Calculated properties

When TeF4 [P212121] is calculated with r2SCAN+rVV10, the mean onsite force constant of the tellurium atoms is 495 N/m and the mean onsite force constant of the fluorine atoms is 139 N/m.
When Ni2InSbO6 [R3] is calculated with r2SCAN+U, the mean onsite force constant of the nickel atoms is 204 N/m, the mean onsite force constant of the indium atoms is 264 N/m, the mean onsite force constant of the antimony atoms is 548 N/m and the mean onsite force constant of the oxygen atoms is 219 N/m.
When ScInSe2 [R-3m] is calculated with r2SCAN+rVV10, the mean onsite force constant of the scandium atoms is 107 N/m, the mean onsite force constant of the indium atoms is 21 N/m and the mean onsite force constant of the selenium atoms is 84 N/m.
When Pr3AsS5Cl2 [Cc] is calculated with DFT-r2SCAN, the mean onsite force constant of the praseodymium atoms is 121 N/m, the mean onsite force constant of the arsenic atoms is 191 N/m, the mean onsite force constant of the sulfur atoms is 114 N/m and the mean onsite force constant of the chlorine atoms is 51 N/m.
We ran DFT-r2SCAN on Cs2Zr(IO3)6 [R-3] and found that its mean onsite force constant of the cesium atoms is 40 N/m, its mean onsite force constant of the zirconium atoms is 340 N/m, its mean onsite force constant of the iodine atoms is 606 N/m and its mean onsite force constant of the oxygen atoms is 213 N/m.
We ran DFT-r2SCAN on SrCuCrS3 [Cmcm] and found that its mean onsite force constant of the strontium atoms is 71 N/m, its mean onsite force constant of the copper atoms is 88 N/m, its mean onsite force constant of the chromium atoms is 123 N/m and its mean onsite force constant of the sulfur atoms is 119 N/m.
When Na2Ta4O11 [R-3c] is calculated with DFT-r2SCAN, the mean onsite force constant of the sodium atoms is 30 N/m, the mean onsite force constant of the tantalum atoms is 487 N/m and the mean onsite force constant of the oxygen atoms is 242 N/m.
When tin niobate (SnNb2O6) [R3m] is calculated with DFT-r2SCAN, the mean onsite force constant of the tin atoms is 117 N/m, the mean onsite force constant of the niobium atoms is 490 N/m and the mean onsite force constant of the oxygen atoms is 206 N/m.
We ran DFT-r2SCAN on Na2CdCl4 [Pbam] and found that its mean onsite force constant of the sodium atoms is 28 N/m, its mean onsite force constant of the cadmium atoms is 90 N/m and its mean onsite force constant of the chlorine atoms is 54 N/m.
We ran DFT-r2SCAN on SrGeTeO6 [P312] and found that its mean onsite force constant of the strontium atoms is 103 N/m, its mean onsite force constant of the germanium atoms is 435 N/m, its mean onsite force constant of the tellurium atoms is 781 N/m and its mean onsite force constant of the oxygen atoms is 253 N/m.
We ran DFT-r2SCAN on SrAlGeF [P4/nmm] and found that its mean onsite force constant of the strontium atoms is 91 N/m, its mean onsite force constant of the aluminum atoms is 115 N/m, its mean onsite force constant of the germanium atoms is 116 N/m and its mean onsite force constant of the fluorine atoms is 73 N/m.
We ran DFT-r2SCAN on Ba3SrSn2 [Ibam] and found that its mean onsite force constant of the barium atoms is 39 N/m, its mean onsite force constant of the strontium atoms is 55 N/m and its mean onsite force constant of the tin atoms is 52 N/m.
We ran r2SCAN+rVV10 on La4SbTe2Se [P2/m] and found that its mean onsite force constant of the lanthanum atoms is 89 N/m, its mean onsite force constant of the antimony atoms is 118 N/m, its mean onsite force constant of the tellurium atoms is 91 N/m and its mean onsite force constant of the selenium atoms is 91 N/m.
When kesterite copper zinc germanium selenide is calculated with DFT-r2SCAN, the mean onsite force constant of the copper atoms is 66 N/m, the mean onsite force constant of the zinc atoms is 97 N/m, the mean onsite force constant of the germanium atoms is 185 N/m and the mean onsite force constant of the selenium atoms is 139 N/m.
We ran DFT-r2SCAN on NaBaPdH3 [P63/mmc] and found that its mean onsite force constant of the sodium atoms is 40 N/m, its mean onsite force constant of the barium atoms is 62 N/m, its mean onsite force constant of the palladium atoms is 103 N/m and its mean onsite force constant of the hydrogen atoms is 50 N/m.
When HgZn2O3 [Fdd2] is calculated with DFT-r2SCAN, the mean onsite force constant of the mercury atoms is 103 N/m, the mean onsite force constant of the zinc atoms is 161 N/m and the mean onsite force constant of the oxygen atoms is 169 N/m.